DFT results

Formula & Space group & System & Functional & ΔV/V$_0$ [%] \\
\hline
CB4Cl6O & R3m & at 1.5 GPa & HSE06+D3 & -13.60 \\